With PET-MAD-S 1.6 (machine-learned potential), we obtain for orthorhombic Zr3CuP (Cmcm) a GH of 45.39 GPa, a Young's modulus (Voigt–Reuss–Hill average) of 121.0 GPa, a ν_VRH of 0.333, a polycrystalline P-wave velocity of 5.407 km/s, a transverse acoustic velocity vT in polycrystalline form of 2.704 km/s and a θD from elastic constants of 334.4 K. With DFT-r2SCAN, we obtain for hexagonal Ni7Ge (P-6m2) (ε_biax = +3.6% in the (0001) plane) a calculated band gap of 0.00 eV. Calculations on tetragonal Ag4Cu3Al (I4/mmm) with vdW-DF3-opt2 yield a calculated band gap of 0.00 eV. Calculations on orthorhombic LiO2Cl (Cmcm) with r2SCAN+D3(BJ) yield a calculated band gap of 3.02 eV. Calculations on monoclinic Ru3Co4Ni (Pm) with MACE-MPA-0 (machine-learned potential) yield a min. optical phonon freq. at Γ (imag. as negative) of 94.68 cm-1. Calculations on monoclinic Na2CdSnSSe3 (Cm) with DFT (LDA) (remark: doubtful: it includes the strain energy of another functional's geometry) yield a formation enthalpy of -0.69 eV/atom. Calculations on Sn3NO4F3 (R3) with DFT (LDA) yield a calculated minimum direct band gap of 1.839 eV. Calculations on tetragonal BaCuTe2 (P4/nmm) with DFT-r2SCAN yield a volume of 31.1 A^3/atom.